Computed values

## GaBPAs in P3m1, -2.4% biaxial strain in the (0001) plane
r2SCAN results
out-of-plane strain ε_⊥ for the (0001) orientation: 0.710 %

## ordered Hf0.5Ti0.5I4 in P2, -1% uniaxial strain along [010]
PBE+D3(BJ) results
strain-induced change in total energy: 0.274 meV per atom
uniaxial stress (tension positive): -0.194 GPa